Crystal & System & Method & Remark & N↑ − N↓ in the atom's Voronoi cell [electrons] \\
\hline
elemental silicon & Y at an interstitial site (Y$_\text{i}$), charge 0, spin 3/2, about Td symmetry, nucleus: Si with 4 Si at 2.35 to 2.36 Å, 8.07 Å from the atom with the most spin, mean of 24 alike & r²SCAN on HSE06 geometries & the ground state is unsure; probably depends on the cell's size & 0.008 \\